Simulation summary

| Compound | Symmetry | System | Theory | Remark | Result |
|---|---|---|---|---|---|
| gas-phase dissociation AuMe(CO) → AuMe + CO | - | - | CCSD(T)//ωB97X-D3(BJ) | not checked against measurements | BDE at 0 K 1.36 eV |
| zinc-blende GaAs | F-43m | interstitial Ni | r²SCAN | a lower state may be missing | number of unpaired electrons in the +1 charge state 1; number of unpaired electrons in the 0 charge state 0.0; local magnetic moment on the Ni atom in charge state +1, within its PAW sphere 0.51 μ_B |
| 4H-silicon carbide | P63mc, No. 186 | titanium interstitial (Ti_{i}), N↑ − N↓ equivalent to 2 μB at q = +2 and 3 μB at q = +1 | HISS | such values missed their lab check | vertical PL energy, conduction band electron captured by the defect at q = +2 1.05 eV; vertical excitation energy from the defect level to the CBM, initial charge state +1 1.76 eV; vertical optical emission energy, defect to valence band, charge +1 before capture 1.92 eV; vertical photoionization energy for hole emission from charge state +2 2.63 eV |
| Si-covered CoSi(100) surface with Co/Si termination (atomic Si adlayer) | - | supercell area of 1.17 nm² | rev-vdW-DF2 | not checked against measurements; lies above a mixture of thinner and denser layers in rev-vdW-DF2 | mean reaction energy per adsorbate for forming the adlayer from SiH4(g) and H2(g), at 5.1 nm⁻² -0.40 eV; mean reaction energy per adsorbate for forming the adlayer from SiH4(g) and H2(g), at 7.7 nm⁻² -0.40 eV; mean reaction energy per adsorbate for forming the adlayer from SiH4(g) and H2(g), at 10.2 nm⁻² -0.40 eV |
| wurtzite Al0.75Sc0.25N with Mg on 8.33% of the cation sites and Ti on 8.33% of the cation sites | - | stress-free, one quasi-random Al28Sc12Ti4Mg4N48 cell, single domain | GGA-PBEsol | not checked against measurements | 33 component of the piezoelectric stress tensor e 2.80 C/m2; 31 component of the piezoelectric stress tensor e -0.73 C/m2; 15 component of the piezoelectric stress tensor e -0.23 C/m2; thin-film piezoelectric stress constant e31,f (clamped) -2.86 C/m2 |
| gas-phase oxidative addition Rh(MeCp) + Si2H6 → Rh(MeCp)(SiH3)2 | - | - | ωB97X-D3(BJ) | - | Hirshfeld atomic charge q(Rh) in the product 0.23 e |
| ScAl7N8 | Cm, No. 8 | substitutional cobalt impurity at the aluminum site (Co_{Al}), ordered alloy, 2a site coordinated by 4 N at an average distance of 1.91 Å, under the growth conditions most favorable for this defect, Δμ_Co = 0 eV and Δμ_Al = -2.23 eV relative to the elemental phases | r²SCAN with HSE06 band edges | the host itself is unstable; the chemical potentials are unsure; not checked against measurements | formation energy E_f of the defect with charge +2 for a Fermi level at the top of the valence band 0.42 eV; formation energy E_f of the defect with charge +1 for a Fermi level at the top of the valence band 0.96 eV; formation energy E_f of the defect with charge 0 for a Fermi level at the top of the valence band 2.16 eV; formation energy E_f of the defect with charge -1 for a Fermi level at the top of the valence band 4.66 eV; formation energy E_f of the defect with charge -2 for a Fermi level at the top of the valence band 9.45 eV; E_form (EF at midgap) 1.98 eV |
| TiN(111) surface with a full O monolayer at bulk-continuation N sites, one in three O present as O-H | - | reaction O-H* + HfCp(OMe)3 → O-Hf(C5H5)(OMe)2* + MeOH (with further changes of bonds; HfCp(OMe)3 = (cyclopentadienyl)trimethoxohafnium), cell footprint 0.93 nm², gas pressure set to 10 Pa | transition-state theory on optB88-vdW//r²SCAN+rVV10 | r2SCAN+rVV10 missed its lab check on sticking probabilities; an upper limit; no saddle was found | log10 γ (γ = reaction probability per collision) at 250 °C 0.0 |
| hydroxylated wurtzite ZnO(0001), with 5.6 bridging OH per nm² | - | surface Zn atom (bonded to 4 O; 1.3 Å below the adsorbate-free surface's top heavy atom; one of 4 alike) beside reacted InMe3 (split into C2H6In (on O) and CH3 (on Zn)), coverage 0.92 per nm² | PBEsol ΔSCF on r²SCAN+rVV10 geometries | its lab check passed, but had no case like this; the slab has an unscreened polarization field; the slab's own field lowers the top's lines by roughly 0.2 eV against the substrate's; its calibration, in a metal, may not carry over; other products may be lower | binding energy Eb of the zinc 2p3/2 level with respect to the vacuum level of the surface without adsorbates (calibrated to one measured line) 1024.49 eV |
| reaction Ru(tmm)(CO)2* → Ru(tmm)(CO)* + CO* on Ru(10-15) | - | tmm: trimethylenemethane | harmonic transition-state theory on r²SCAN+rVV10//rev-vdW-DF2 | the same calculation in rev-vdW-DF2 missed its lab check on barriers | log₁₀ of the forward rate constant kf (s⁻¹) at 200 °C 10.7; log₁₀ of the forward rate constant kf (s⁻¹) at 300 °C 11.2; log₁₀ of the forward rate constant kf (s⁻¹) at 400 °C 11.6; base-10 logarithm of the per-site reverse rate constant in s⁻¹ at 300 °C and unit coverages 8.6 |
| low-density amorphous structure of InGaZnO4 at 5.53 grams per cubic centimetre | - | Zn atom (bonded to 4 O; to 5 O without the defect; 3.45 Å from the defect) at interstitial H (charge -1; as H on metal; nearest metals Zn at 1.7 Å, Zn at 1.7 Å, Ga at 3.3 Å, Zn at 3.5 Å and In at 3.7 Å) | r²SCAN | such values missed their lab check; a learned potential made the glass; usually not the lowest form at this charge | ⁶⁷Zn NMR quadrupolar coupling parameter C_Q -23.7 MHz; asymmetry ηQ of the quadrupole coupling tensor 0.60 |
| Cu (copper) | Fm-3m, No. 225 | Si randomly substituted for Cu, 5.8 defects per 100 lattice sites | GGA-PBEsol | - | shortest Si–Si distance 2.66 Å; shortest Si–Cu distance 2.43 Å; shortest Cu–Cu distance 2.46 Å |
| fcc Rh symmetric tilt Σ5 (310)/[001] GB with Mn solute | - | solute on the Rh site 2.9 Å away from the interface plane, boundary area of 0.91 nm² per solute atom | r²SCAN | this method missed its lab check | segregation energy from substitutional solution in bulk rhodium (negative when the solute is bound) -0.03 eV |
| monoclinic NbTe2 | C2/m | r2SCAN structure, axes b < c < a | r²SCAN | without dispersion, so weakly bound layers or chains may lie too far apart | product of bulk resistivity and electron mean free path ρ0λ (constant λ, conductivity averaged over directions) 42.7 ×10⁻¹⁶ Ω m² |
| a free-standing (100) film of 2 cation layers cut from polar orthorhombic (Pca21) Hf0.5Zr0.5O2 | - | polar axis c, Hf and Zr in alternate planes, with 2 × (O replaced by 2 F) on each face per 26 Å² cell | HSE06 on r²SCAN+rVV10 geometries | not checked against measurements; rough, as the bare film leaves this phase | reaction energy relative to the bare film per O replaced by 2 F, consuming HF and releasing H2O (negative if favorable) -1.866 eV |
| the product complex of the gas-phase ligand exchange WO2Cl2 + Zn(C2H5)2 → WO2(C2H5)Cl + Zn(C2H5)Cl | - | singlet | ωB97X-D3(BJ) | - | length of the W–Cl bond that is cleaved in the reaction 2.70 Å; Mayer bond order of the W–Cl bond broken in the reaction 0.39; length of the Zn–C bond that is cleaved in the reaction 4.06 Å; Mayer bond order of the Zn–C bond broken in the reaction 0.00; r_W–C (bond formed during the reaction) 2.11 Å; MBO(W–C) for the bond formed during the reaction 1.03 |
| AlClBr⁻ + Br dissociation channel of isolated AlClBr2⁻ | - | - | ωB97M-V//ωB97X-D3(BJ) | not checked against measurements | energy change on dissociation at 0 K 3.07 eV |
| gas-phase reaction HfCl3(NHiPr) → HfHCl3 + HN=CMe2 | - | - | CCSD(T)//PBE0-D3(BJ) | not checked against measurements | ΔrH(298 K) 217.6 kJ/mol |
| diamond cubic silicon | - | tin-vacancy complex (V_{Si}–Sn_{Si}), ground-state configuration in each charge state | r²SCAN | the spin is unsure | (-/0) defect level above the top of the valence band 0.52 eV; pressure coefficient of the (0/-1) transition level relative to the valence band maximum -4 meV/GPa; ∂(E_CBM − ε(0/-1))/∂P -14 meV/GPa |
| α-quartz silica | - | substitutional copper impurity at the silicon site (Cu_{Si}), charge -2, spin 1/2, about C2 symmetry, nucleus: O with 2 Si at 1.59 to 1.64 Å, 4.37 Å from the atom with the most spin, mean of 2 alike | r²SCAN on HSE06 geometries | - | nuclear quadrupole coupling constant of ¹⁷O -5.06 MHz; spin-up minus spin-down electron count in the atom's Voronoi cell 0.002 electrons |
| pair of neutral Fe and Sn atoms in vacuum | - | lowest state found, impact parameter b = 0, vs. Ecm | scalar-relativistic CCSD(T) | not checked against measurements; less sure, as one determinant describes the pair poorly | classical turning point at 1 eV 1.954 Å; classical turning point at 3 eV 1.836 Å; classical turning point at 10 eV 1.628 Å; classical turning point at 30 eV 1.384 Å; classical turning point at 100 eV 1.108 Å; classical turning point at 300 eV 0.853 Å |
| CdI2-type hafnium disulfide | - | oxygen interstitial (O_{i}), using elemental reference phases for the atomic chemical potentials | rev-vdW-DF2 with HSE06 band edges | a lower state may be missing; not checked against measurements | E_form (EF at midgap) -1.26 eV; preferred defect charge q with the electron chemical potential at mid-gap 0.00 e |
| GeAsSe | Pnna, No. 52 | fluorine interstitial (F_{i}) | DD-RSH-CAM | a lower state may be missing; this method missed its lab check | highest stable charge state 1 e; q_min (lowest stable charge state) -1 e |
| (21-30)-plane 180° domain wall of wz-Al0.704Sc0.296N | - | IDB* domain wall, kink-to-kink distance 2½ cells, step carried by the kinks already present, one random site decoration over 216 sites | LDA on r²SCAN+rVV10 geometries | not checked against measurements | σDW 221 mJ/m² |